r2SCAN run on Al2Ga3BAs6 (space group P3m1, #156), neutral antisite gallium on the arsenic sublattice (site 5 of 6), 48-atom cell finished: mean outward displacement of first-shell atoms from the defect site = 0.004 Å, largest displacement of a host atom = 0.082 Å
PBEsol run on B1 BaO, barium-site hafnium, 1 in 16 finished: a-axis length = 5.404 Å, ⟨d⟩ from the doped site to its 6 NNs = 2.160 Å, change in cell volume per atom = -4.614 %
PBEsol run on NiRhSi4 (space group R-3m, #166) (remark: without LO-TO splitting) finished: highest Γ-point phonon frequency = 380 cm-1
HSE06 run on MgRuCoSi (space group F-43m) finished: electronic density of states near the Fermi level (within about 0.4 eV) = 0.254 states/eV per atom